formula	case	functional	remark	result
dimerized Si(100)-(2×1) with one terminal Si-F bond per dimer atom	etch step (*Si)2(*SiF)SiF + HF(g) → (*Si)2SiF2 + *SiHF (HF breaking the Si-Si dimer bond; biaxially strained by -2%), 1.14 nm² supercell	RPBE//r2SCAN+rVV10	not checked against measurements	pre-reaction adsorption energy (negative = favorable) 0.03 eV; ΔE (separated reactants → product) -0.78 eV
SiO₂(101) surface (α-cristobalite) bearing 4.9 OH/nm² as single silanols	reaction Y-O-H* + HfCl4 → Y-O-HfCl3* + HCl (next cycle's ligand exchange; following O-H* + YCp3 → O-Y(C5H5)2* + CpH and then O-Y(C5H5)2* + H2O → O-Y(C5H5)(OH)* + CpH and then O-Y(C5H5)(OH)* + H2O → O-Y(OH)2* + CpH; the grafted Y is bonded to three O and one OH of the surface), surface cell area 1.63 nm²	RPBE//r2SCAN+rVV10	not checked against measurements; a surface group had already gained or lost an atom, unlike in the equation; the starting fragment isn't quite the equation's	adsorption energy prior to reaction, negative for binding -1.25 eV; reaction energy with both reactants and products at infinite separation -0.01 eV; reaction energy for the lowest-energy site found, between separated reactants and separated products -0.27 eV; product-complex energy relative to the separated reactants (products adsorbed, not yet desorbed) -0.16 eV; ΔE_des of the gaseous product 0.15 eV